Q: What does LAK on r2SCAN geometries give for an In atom (neighbours O at 2.09, 2.14, 2.15, 2.17, 2.21 and 2.27 Å; nearest metal Ga at 3.00 Å; 5.32 Å from the defect) at an O vacancy holding one H (charge 0; as H on metal; the missing O was bonded to 2 Ga and 1 Zn; nearest metals Ga at 1.8 Å, Ga at 2.0 Å, Zn at 2.1 Å, Ga at 2.9 Å and Ga at 3.6 Å) in a-In–Ga–Zn–O with cation ratio In:Ga:Zn = 1:4:1 (remark: not checked against measurements; a learned potential made the glass; it may ionize in a larger cell; the isotropic part lacks core polarization; this form is never the stable one in HSE06)?
A: The isotropic ¹¹⁵In hyperfine coupling is 116 MHz, the principal ¹¹⁵In hyperfine value (smallest in size) is 114 MHz, the principal ¹¹⁵In hyperfine value (middle in size) is 115 MHz and the principal ¹¹⁵In hyperfine value (largest in size) is 120 MHz.

Task: estimate the LAK on r2SCAN geometries result for an In atom (neighbours O at 2.04, 2.05, 2.11 and 2.14 Å; nearest metal Ga at 3.37 Å; 4.79 Å from the defect) at an O vacancy (charge +1; the missing O was bonded to 3 Ga; nearest metals Ga at 1.9 Å, Ga at 2.2 Å, Ga at 2.2 Å, Ga at 3.3 Å and In at 3.3 Å) in amorphous InGaO_x (In/Ga = 1/1) (remark: not checked against measurements; a learned potential made the glass; it may ionize in a larger cell; the isotropic part lacks core polarization; this form is never the stable one in HSE06).
Answer: isotropic ¹¹⁵In hyperfine coupling 159 MHz, principal ¹¹⁵In hyperfine value (smallest in size) 155 MHz, principal ¹¹⁵In hyperfine value (middle in size) 156 MHz and principal ¹¹⁵In hyperfine value (largest in size) 165 MHz